Simulation summary

With DD-r²SCAN, we obtain for N on O's site next to Sn on Ga's site in beta-Ga2O3 (space group C2/m) (in its lowest form at each charge) (remark: not checked against measurements) a relaxation volume of the defect with charge 0 of 8.9 Å^3, a strain derivative of the formation energy in charge state 0 under tensile biaxial strain in the (001) plane of -163 meV/% and a strain derivative of the defect formation energy under uniaxial tension along [100], charge state 0 of -44 meV/%.

With r²SCAN, we obtain for a near-interface O vacancy with 2 N substituted for 2 O beside it, for amorphous SiO2 on amorphous InGaZnO4 (3.3 Å into the a-InGaZnO4 from interface 1) (remark: one site in one model; a metastable level in HSE06; the glass itself may hold the carrier; includes a wider rearrangement of the stack; the same calculation in HSE06 missed its lab check) a trap energy ET − EV for the +2/+1 transition, with respect to the a-InGaZnO4 valence band of 1.07 eV.

Calculations on a bilayer of MoSSe (Se-Mo-S from the bottom) on MoSSe (S-Mo-Se from the bottom) in AbA AbA stacking (out-of-plane pressure of 1 GPa, stacking labeled bottom to top, anions in uppercase) with HSE06-D3(BJ) on r²SCAN+rVV10 geometries (remark: not checked against measurements; sensitive to the layer spacing, which this method didn't relax) yield an enthalpy relative to AbA BcB stacking of 156.54 meV per unit cell.

Calculations on solid Co(C7H9N)2(hfac)2 (C7H9N has SMILES CCc1ccncc1) (ordered model of a disordered molecular solid, P21/c symmetry, primitive-cell Z = 2) with PBE0-D4//rev-vdW-DF2 (remark: the same calculation in rev-vdW-DF2 missed its lab check on differences between like compounds) yield a sublimation energy at 0 K without ZPE of 143.0 kJ/mol, a heat of sublimation at 298 K (approximated as static energy − 2RT) of 138.1 kJ/mol and a D4 term of the sublimation energy excluding zero-point and thermal effects of 162.0 kJ/mol.

Calculations on Ag on Si's site in 3C-SiC (space group F-43m) (3C polytype, charge 0, spin 3/2, about Td symmetry, nucleus: Si with 4 C at 1.89 Å, 4.36 Å from the atom with the most spin, mean of 6 alike) with HSE06 (remark: the isotropic part lacks core polarization) yield a ²⁹Si a_iso of 0.50 MHz and an A_dip(²⁹Si) (A∥ = A_iso + 2A_dip) of -0.12 MHz.

With r²SCAN, we obtain for Mn_i in amorphous Si2N2O (0 charge state, average over supercells) (remark: not checked against measurements; a learned potential made the glass; charge or spin leaves the guest in some cells; an electronic state is unsure; the guest binds to a flaw of the glass in some cells; the glass settles at the lowest site, which raises the barrier) an activation barrier for moving 10 Å from the ground-state site of 3.05 eV.

With r²SCAN, we obtain for a zirconium-for-scandium substitution complexed with an oxygen-site vacancy in cubic Sc2O3 (global-minimum configuration found for each charge state) (remark: the supercell may bias an open shell's anisotropy; not checked against measurements) a lowest (most negative or least positive) strain derivative of the formation energy among defect orientations, (001) biaxial tension, q = 0 of -42 meV/%, a largest (most positive or least negative) strain derivative of the formation energy among defect orientations, (001) biaxial tension, q = 0 of -4 meV/%, a strain derivative of the defect formation energy for uniaxial stress along [110] (tensile strain positive), charge state 0, minimum over defect orientations of -28 meV/% and a dE_f/dε for uniaxial stress ∥ [110] (ε > 0 in tension, q = 0, max. over orientations) of 8 meV/%.

With HSE06 ΔSCF on r²SCAN geometries, we obtain for Te on As's site next to interstitial H in zinc-blende AlAs (space group F-43m) (charge 0, atom: As with 4 Al at 2.43 to 2.46 Å, 3.0 Å from the defect) (remark: such values missed their lab check; one k-point can split like atoms by about 0.3 eV) an As 3d core-level shift relative to the perfect crystal of -0.13 eV.

With LAK on r²SCAN geometries, we obtain for an O atom (bonded to 4 Zn; 3.84 Å from the defect) at an O vacancy with one H 2.1 Å away (charge -1; as H on metal; the missing O was bonded to 1 Ga and 2 Zn; the metals nearest to the vacant site are Ga at 1.5 Å, Zn at 1.6 Å, Zn at 1.9 Å, Ga at 3.3 Å and Zn at 3.4 Å) in non-crystalline In–Ga–Zn oxide with [In]:[Ga]:[Zn] = 1:1:4 (remark: such values missed their lab check; a learned potential made the glass; it may ionize in a larger cell; metals trap two of the electrons, and in HSE06 such forms are almost never as stable as charge +1) a ¹⁷O NMR quadrupolar coupling parameter C_Q of -1.22 MHz.

Calculations on the band of the rock of CH3 bonded to C (mixed with the C-C stretch of CH3 bonded to C; 2 modes per cell) at the reacting site before the step O-Ru(EtCp)* + N2H4 → O-Ru(NHNH2)* + EtCpH (earlier: Ru(EtCp)(dmpd) binds at O-H and loses dmpd as Hdmpd; dmpd = 2,4-dimethylpentadienyl) on hydroxylated α-cristobalite SiO2(101) (single silanols, 4.9 OH/nm²) (cell area 1.6 nm²) with PBEsol (remark: not checked against measurements; another conformer than in r2SCAN+rVV10) yield an IR intensity per cell with the field normal to the surface of 2.0 km/mol.

Calculations on the dissociation of SiBr2I2* into SiBr2I* and I* on the Si-terminated TiSi(210) surface (lattice parameters b < c < a) with RPBE//rev-vdW-DF2 (remark: an adsorbate has partly split; it probably has a faster way to split; no saddle, as the path falls straight to the products; further bonds break past the saddle) yield an Ea along the proposed path (from the adsorbed reactant) of 0.07 eV.

With PBEsol ΔSCF on r²SCAN+rVV10 geometries, we obtain for a surface Ga atom (bonded to 3 O, and to N of the adsorbate; 1.0 Å below the adsorbate-free surface's top heavy atom) beside the adsorbed product of the step O-Ta(NMe2)4* + H2O → O-Ta(NMe2)3(OH)* + HNMe2 (earlier: Ta(NMe2)5 binds at O-H and loses NMe2 as HNMe2) on amorphous InGaZnO4 with 6.9 OH per nm² (coverage 0.86 per nm²) (remark: its lab check passed, but had no case like this; one small patch, and a learned potential made the glass; the surface is metastable, as it has a lower form; the product may have lower forms) a XPS chemical shift of Ga 2p3/2 from the substrate component of 0.21 eV.

With r²SCAN, we obtain for migration of the hydrogen interstitial in hexagonal TaSi2 (space group P6222) (highest saddle point on the [001] migration path, H adjacent to 2 Si and 1 Ta) a nearest H–Si separation of 1.64 Å, a nearest H–Ta separation of 1.81 Å, a shortest distance from H to any Si site of the undistorted host lattice of 1.32 Å and a hydrogen hopping distance of 1.06 Å.

With r²SCAN on PBEsol geometries, we obtain for a random distribution of W on the Ru sublattice of hexagonal Ru (space group P63/mmc) (3.1 defects per 100 lattice sites) an approximate relative contribution of ruthenium to the PDOS at EF of 98 % and an approximate relative contribution of tungsten to the PDOS at EF of 2 %.

With rev-vdW-DF2, we obtain for the reaction Si3H8* → SiH3SiH2SiH2* + H* on Si-terminated C54-TiSi2(111) precovered with 3.9 (Cp) per nm² (surface cell area 1.82 nm²) (remark: this method missed its lab check on clean surfaces' barriers; the layer has a lower arrangement that the search missed; the barrier may be too high, as the path starts above the reactants' lowest state; the barrier may be too low, as DFT didn't follow the whole path; it binds differently on the clean surface; the clean surface's cell may differ in width) a difference in gas-referenced transition-state energy between the covered and clean surfaces (covered − clean) of 1.88 eV.

With HSE06, we obtain for F on N's site with added H near the interface of Si3N4 on the polar faces of GaN (depth 6.1 Å in the GaN, Ga-polar (0001) face against Si3N4, interface 1) (remark: one site in one model) a net spin moment of the cell at charge +1 of 0.00 μ_B.

With r²SCAN ΔSCF, we obtain for As on Ga's site next to Be on Ga's site in zinc-blende GaAs (space group F-43m) (charge -1, atom: Be with 4 As at 2.29 Å, part of the defect) (remark: such values missed their lab check, which had only other elements; one k-point can split like atoms by about 0.3 eV; functionals differ on Be's initial-state shifts; less sure, as charge may have moved towards the hole) a final-state relaxation contribution to the Be 1s BE shift (reference: Be on the Ga sublattice at charge -1) of -0.02 eV.

Calculations on the reaction Ni(tmeda)Cl* + AlH(CH3)2Cl* → NiH(tmeda)Cl* + Al(CH3)2Cl* on Al-terminated NiAl(100) (tmeda: tetramethylethylenediamine) with harmonic transition-state theory on rev-vdW-DF2 (remark: this method missed its lab check on barriers; the barrier may be far too high, as the path may not begin at the reactant's lowest pose; no saddle, as the path falls straight to the products) yield a log10 of the reverse reaction rate per site in s⁻¹ at unit coverages and 300 °C of 6.2.

Calculations on an iron-for-zinc substitution in orthorhombic ordered Mg0.5Zn0.5O (space group Pmc21) (atomically ordered alloy) with r²SCAN yield a r_min(Fe–O), charge state q = 0 of 1.99 Å and a Fe off-site displacement, q = 0 of 0.05 Å.

With PBEsol on r²SCAN geometries, we obtain for Al_i in amorphous La2Hf2O7 (EF at midgap) (remark: not checked against measurements; a learned potential made the glass) a most stable charge state of 3 e.

Calculations on F on O's site next to N on O's site in anatase TiO2 (space group I41/amd) (charge +1, spin 1/2, about Cs symmetry, nucleus: O with 3 Ti at 1.92 to 2.00 Å, 3.05 Å from the atom with the most spin, mean of 2 alike) with HSE06 (remark: this charge is never the stable one) yield a Fermi contact hyperfine coupling a_iso of ¹⁷O of -2.41 MHz, a ¹⁷O dipolar hyperfine coupling T (A∥ = a_iso + 2T) of -2.13 MHz, a ¹⁷O quadrupole coupling constant of 1.28 MHz, an asymmetry parameter of the electric-field-gradient (EFG) tensor of 0.66, a N↑ − N↓ in the atom's Voronoi cell of 0.013 electrons and a spin-up minus spin-down p occupation in the atom's PAW sphere of 0.010 electrons.

Calculations on Mn on Al's site in Al7BN8 (space group Cm) (an ordered alloy, on the 4b site with 4 N neighbours at a mean 1.90 Å) with DD-RSH-CAM yield a r_min(Mn–N), charge state q = 0 of 1.95 Å, a Mn off-site displacement, q = 0 of 0.09 Å, a r_min(Mn–N), charge state q = -1 of 2.04 Å, a Mn off-site displacement, q = -1 of 0.04 Å, a r_min(Mn–N), charge state q = -2 of 2.09 Å and a Mn off-site displacement, q = -2 of 0.21 Å.

Calculations on an O atom (bonded to 2 In and 2 Zn at 1.91 to 2.23 Å) (the lower in coupling of 2 such) in amorphous In-Ga-Zn oxide (In:Ga:Zn = 5:1:3) (defect-free, quenched sample 5) with LAK on r²SCAN geometries (remark: such values missed their lab check; a learned potential made the glass) yield a ¹⁷O NMR quadrupolar coupling parameter C_Q of -1.11 MHz.

With optB86b-vdW on r²SCAN geometries, we obtain for a germanium-for-vanadium substitution in hexagonal VN (space group P-6m2) (remark: not checked against measurements) a Ge impurity formation energy, referenced to bulk Ge and bulk V of 5.54 eV.

Calculations on orthorhombic Rh2Si (space group Pnma) (Co2Si-type, b < a < c, (010)[001] shear, all other stress components relaxed) with r²SCAN yield a minimum acoustic wave modulus ρv_min² (21% shear strain) of 8.6 GPa.

With HISS, we obtain for Hf on Si's site near the interface of Hf0.5Zr0.5O2/SiO2 on Si(001) (2.5 Å into the amorphous SiO2 from interface 2, the first interface of SiO2 with Hf0.5Zr0.5O2, at a site bonded to 4 O) (remark: one site in one model; shallow levels aren't counted) a stable defect charge state q from VBM to CBM of Si of 0.00 e.

Calculations on a carbon-for-nitrogen substitution complexed with a germanium-for-aluminum substitution in AlN (charge +1, spin 1/2, about Cs symmetry, nucleus: Al with 3 N at 1.87 to 1.91 Å and 1 C at 1.97 Å, 1.97 Å from the atom with the most spin, mean of 2 alike) with PBEsol on HSE06 geometries yield an e²qQ/h of ²⁷Al of 4.02 MHz and a N↑ − N↓ in the atom's Voronoi cell of 0.012 electrons.

With r²SCAN with semicore states, we obtain for an O atom (bonded to 2 Ga and 1 Zn at 1.83 to 2.02 Å) in amorphous ternary oxide containing gallium and zinc in a mole ratio of 5 to 1 (quenched structure 8, no defects) (remark: such values missed their lab check; a learned potential made the glass) a ¹⁷O NMR quadrupolar coupling parameter C_Q of 5.47 MHz.

With DD-PBE0 on HSE06 geometries, we obtain for a chromium-for-tin substitution in rutile SnO2 (space group P42/mnm) (charge -1, spin 3/2, about D2h symmetry, nucleus: Sn with 6 O at 2.04 to 2.09 Å, 3.15 Å from the atom with the most spin, mean of 2 alike) (remark: the isotropic part lacks core polarization) an isotropic ¹¹⁹Sn hyperfine coupling constant A_iso of -109 MHz and an anisotropic ¹¹⁹Sn hyperfine coupling constant b (A∥ = a + 2b) of -2.08 MHz.

Calculations on one H2 molecule in a-Hf2Si2O5N2 (lowest-energy site in one cell, centered 2.18 Å from the nearest atom of the pristine glass, shortest contact H–Hf 2.20 Å) with rev-vdW-DF2 on r²SCAN+rVV10 geometries (remark: not checked against measurements; a learned potential made the glass) yield an insertion energy (from the gas phase, negative when bound) of -0.02 eV.

With r²SCAN-D4//ωB97X-D3(BJ), we obtain for the reactant-side complex (gas-phase ligand exchange, RhCl3 + SiH(CH3)3 → RhHCl2 + SiCl(CH3)3) (S = 0) (remark: not checked against measurements; a ground state's spin is unsure) a H(298 K) − ΣH(free reactants, 298 K) of -145.9 kJ/mol.

With RPBE, we obtain for a single zinc adatom at the B-type step edge, with its triangular microfacet, on iridium (111) an E_step − E_terrace (adatom at the lower step edge) of -0.554 eV.